{"formula": "TiCoGe₂ (titanium cobalt germanide)", "sg": "P4/nmm, tetragonal", "case": "neutral vacancy on the Ti sublattice (VTi), 32-atom cell, from the pure elements", "xc": "vdW-DF-cx", "remark": "doubtful: it includes the strain energy of another functional's geometry", "formation energy [eV]": 2.83}
{"formula": "CdHg₃ZnTe₅ (cadmium mercury zinc telluride)", "sg": "R3m, rhombohedral", "xc": "PET-OMat-S (machine-learned potential)", "shear modulus (Hill average) [GPa]": 15.13, "Young's modulus (Hill average) [GPa]": 39.45, "elastic constant C11 [GPa]": 56.70, "elastic constant C12 [GPa]": 22.12, "elastic constant C13 [GPa]": 20.09, "elastic constant C33 [GPa]": 63.59}
{"formula": "Ga₄Al₂As₅P", "sg": "C222, orthorhombic", "xc": "DFT (PBEsol)", "formation energy [eV per atom]": -0.37}
{"formula": "Cd₂HgZn₃Se₆ (cadmium mercury zinc selenide)", "sg": "P3m1, trigonal", "xc": "DFT (r2SCAN)", "computed widest gap near the Fermi level [eV]": 0.637, "computed gap between filled and empty levels [eV]": 0.637}
{"formula": "MgLa2", "sg": "Fmmm", "xc": "PET-OMat-S (machine-learned potential)", "volume [Å³ per atom]": 33.3}
{"formula": "dibarium silicide", "sg": "Pnma, orthorhombic", "case": "(001) facet, 10.0 Å film", "xc": "DFT (r2SCAN)", "mean distance to the nearest neighbour [Å]": 3.293, "distance between the film's outermost nuclei [Å]": 8.456, "shortest distance between two atoms [Å]": 3.237}
{"formula": "Rh8Pt3", "sg": "C2/m", "case": "neutral Rh vacancy (site 2 of 4), 33-atom cell", "xc": "HSEsol", "density of states within about 0.4 eV of the Fermi level [states/eV per atom]": 0.984}
{"formula": "Y-Pd-In compound Y₂Pd₂In", "sg": "P4/mbm, tetragonal", "case": "(100) facet, 3.8 Å film", "xc": "r²SCAN+SOC", "work function [eV]": 3.21}
{"formula": "Ba3NiSb2O9", "sg": "P-3m1", "case": "neutral Cu interstitial, 30-atom cell", "xc": "WC", "remark": "doubtful: the moment doesn't fit the electron count, so bands are partly filled on this k-mesh", "net spin moment of the cell [μB]": 3.246, "largest spin moment on one atom [μB]": 1.560}
{"formula": "Ti3Ta3Ge4", "sg": "C2", "case": "neutral Ge-on-Ta antisite (6-fold site), 30-atom cell, from the pure elements", "xc": "DFT (PBEsol)", "formation energy [eV]": 2.94}
{"formula": "Y5S6", "sg": "C2/m", "case": "neutral Y vacancy (site 2 of 3), 33-atom cell, S-rich", "xc": "PET-MAD-S 1.6 (machine-learned potential)", "formation energy [eV]": -3.05}
{"formula": "Nb-Au-Ag compound NbAu₂Ag", "sg": "Cm, monoclinic", "xc": "TM", "density of states within about 0.4 eV of the Fermi level [states/eV per atom]": 0.610}
{"formula": "Hg6Zn11FeSe18", "sg": "P31m", "xc": "DFT-LDA", "remark": "doubtful: the moment doesn't fit the electron count, so bands are partly filled on this k-mesh", "largest spin moment on one atom [μB]": 3.497}
{"formula": "Ca₂PtNiN (calcium platinum nickel nitride)", "sg": "P4/mmm, tetragonal", "case": "Pb on the Pt site (PbPt), 1 in 6", "xc": "hybrid DFT (HSE06)", "density of states within about 0.4 eV of the Fermi level [states/eV per atom]": 0.380}
{"formula": "HfTi₂SiO₈", "sg": "Imm2, orthorhombic", "xc": "hybrid DFT (HSE06)", "computed smallest direct gap [eV]": 3.442}
{"formula": "Mg-Hf-Au compound Mg₃HfAu₄", "sg": "P4/mmm, tetragonal", "case": "Cd on the Mg site (CdMg) (site 1 of 2), 1 in 12", "xc": "hybrid DFT (HSE06)", "substitution energy [eV]": 0.69}